First-principles data

TiMoTe4 in P-6m2, #187 / rev-vdW-DF2 / density of states within about 0.2 eV of the Fermi level: 0.339 states/eV per atom
hexagonal dinickel silicide / GGA-PBE / density of states within about 0.2 eV of the Fermi level: 0.581 states/eV per atom
cubic lanthanum titanium trioxide, +1.2% (001) biaxial strain / GGA-PBEsol / density of states within about 0.2 eV of the Fermi level: 0.393 states/eV per atom / energy relative to the unstrained cell: 3.581 meV/atom / mean in-plane stress, positive in tension: 4.059 GPa
face-centered cubic magnesium / GGA-PBE / density of states within about 0.2 eV of the Fermi level: 0.492 states/eV per atom / mean Fermi velocity: 10.96 10⁵ m/s / shear modulus (Hill average): 14.42 GPa / Young's modulus (Hill average): 38.09 GPa / elastic constant C11: 45.09 GPa / elastic constant C12: 30.74 GPa; vs measured: Mg (P63/mmc): Young's modulus = 44 GPa (tensile); Mg (hcp, P63/mmc): shear modulus = 17.4 GPa
AgMo in Cmmm, #65 / r²SCAN / density of states within about 0.2 eV of the Fermi level: 0.692 states/eV per atom / mean Fermi velocity: 5.677 10⁵ m/s
CoLa2SiO6 in P4/mmm, #123, in the La2CoTiO6 lattice / GGA-PBEsol / density of states within about 0.2 eV of the Fermi level: 0.310 states/eV per atom / spin polarisation near the Fermi level: -63.45 %
Ni3Pd in P4/mmm, #123, uniaxial strain ∥ [110]: -3.6% / revPBE / density of states within about 0.2 eV of the Fermi level: 1.737 states/eV per atom / spin polarisation near the Fermi level: -79.47 % / largest spin moment on one atom: 0.744 μB
TaZrSiGe in Pmm2, #25, +1% biaxial strain parallel to (010), zero out-of-plane strain / GGA-PBEsol / density of states within about 0.2 eV of the Fermi level: 0.444 states/eV per atom / energy relative to the unstrained cell: 3.029 meV/atom / mean in-plane stress, positive in tension: 2.950 GPa
Ru2AlKO6 in Imm2, #44, +1% biaxial strain parallel to (001), zero out-of-plane strain / WC (remark: doubtful: the average over energy may be far from the value at the Fermi level itself, and can even change the other way) / density of states within about 0.2 eV of the Fermi level: 0.614 states/eV per atom
Zn3Au in R-3m, #166 / GGA-PBEsol / density of states within about 0.2 eV of the Fermi level: 0.275 states/eV per atom / mean Fermi velocity: 10.17 10⁵ m/s
B2 AuMg in Pm-3m, #221, +3% biaxial strain parallel to (111), zero out-of-plane strain / revPBE+D3(BJ) / density of states within about 0.2 eV of the Fermi level: 0.286 states/eV per atom / mean Fermi velocity: 13.30 10⁵ m/s / energy relative to the unstrained cell: 20.75 meV/atom / mean in-plane stress, positive in tension: 6.115 GPa
Re3B in Cmcm / r²SCAN / density of states within about 0.2 eV of the Fermi level: 0.526 states/eV per atom